compound & case & method & remark & strain-induced shift in formation energy under -2% in-plane biaxial strain on (001), charge state q = 0 [meV] \\
\hline
m-zirconia & substitutional Sc on the Zr site neighboring substitutional Cl on the O site, in its lowest form at each charge & HSE & it may have changed its form; not checked against measurements & 211 \\